DFT results

DFT-HSE06 predicts that the Mg interstitial in cubic Sc2O3 (remark: further charges may be stable) has a zero-phonon line (ZPL) for hole capture at q = +1 of 4.82 eV, a relaxation energy E_rel (hole capture, initial charge +1) of 1.03 eV, a mean phonon energy E_ph for capture of a hole by the +1 charge state of 63 meV, a Huang–Rhys factor (lower bound) for hole capture in the +1 charge state of 16.3, a classical barrier for nonradiative hole capture in charge state +1 of 3.49 eV and a peak emission energy E_em for hole capture at charge +1 (if radiative) of 3.79 eV.
RPA+ on HSE06's orbitals gives diffusion of interstitial Cu in bulk 2H-WSe2 (q = +1) (remark: this method missed its lab check) a migration energy within the (0 0 1) plane of 0.40 eV.
DFT-HSE06 predicts that the (101) surface plane of AgSb2F12 (space group P-1) (outermost layer 2 F, subsurface F, from the bulk band edges) has an E_vac − E_VBM of 11.23 eV.
r²SCAN+U predicts that double perovskite La2NiPtO6 has a formation energy relative to the convex hull of 0.0 meV atom⁻¹, a crystal density of 8.34 g cm⁻³ and an E_form (SOC) of -2.474 eV/atom.
DFT-r2SCAN gives the (110) surface plane of Y4HfN5 (space group I4) (outermost layer Y, subsurface N) a surface energy σ of 1.86 J/m².
r²SCAN+U predicts that the (110) surface of K2MnF6 (space group Fm-3m) (ending in 2 F over K2MnF2, from the bulk band edges) has an electron affinity of 4.92 eV.
r²SCAN with HSE06 band edges gives a substitutional Mg impurity at the Na site in Na4PbO4 (space group P-1) (2i position, fractional coordinates 0.25, 0.75, 0.99) (remark: further charges may be stable) a (+/-) transition level above the valence band of 2.68 eV and a (+/-) transition level below the conduction band of 0.14 eV.
DFT-r2SCAN predicts that the (110) surface plane of Ta5Nb4Fe (space group P4/mmm) (outermost layer Ta5Nb4Fe, subsurface Ta5Nb4Fe) has a surface energy σ of 2.40 J/m².